First-principles data

When CoMoSi (space group F-43m, no. 216) (lattice fixed to that of HfCoSi) is calculated with DFT (PBEsol), the net moment is 0.3 μB/atom.
We ran optB88-vdW on Co3Pd3FeMn (space group Amm2, no. 38) and found that its net moment is 1.5 μB/atom.
We ran rev-vdW-DF2 on Cr2OSI2 (space group Pmm2) (at 3 GPa) and found that its net moment is 1.0 μB/atom.
We ran PBE+U on Mn2SbNbO6 (space group Cmcm, no. 63) and found that its net moment is 0.0 μB/atom.